DFT results

Calculations on SrCrF4 (I4/mcm) (spins ferromagnetic) with PBEsol+SOC yield a net spin moment of 0.67 μ_B/atom. With AM05+U, we obtain for GdBi2O4Cl (P4/mmm) ((001)-plane biaxial strain: -3%, cell clamped out of plane) a net spin moment of 0.88 μ_B/atom. With rev-vdW-DF2, we obtain for 1T-vanadium ditelluride ((0001)-plane biaxial strain: +3%, cell clamped out of plane) a net spin moment of 0.38 μ_B/atom. With WC, we obtain for manganese aluminum (P4/mmm) (under uniaxial strain of +1.5% in the [110] direction) a net spin moment of 1.11 μ_B/atom. Calculations on the Hf-Fe-Al compound Hf2FeAl (P4/mmm) with PBEsol+SOC yield a net spin moment of 0.22 μ_B/atom. Calculations on beta-CeZnPO (-0.75% isotropic strain within the (10-10) plane) with PBEsol+SOC yield a net spin moment of 0.24 μ_B/atom. Calculations on MnPtCu2 (I4/mmm) (spins parallel) with PBEsol yield a net spin moment of 1.02 μ_B/atom. Calculations on erbium phosphide (P63/mmc) with LDA+U yield a net spin moment of 1.51 μ_B/atom.